Simulation summary

Cu (space group Fm-3m), Zr-O pair (Zr on Cu's site and interstitial O), 108-site supercell, 4.14 Å apart, sharing 1 host neighbour, O beside 6 Cu by r²SCAN (remark: not checked against measurements) => E_bind (> 0 attractive, < 0 repulsive) 0.049 eV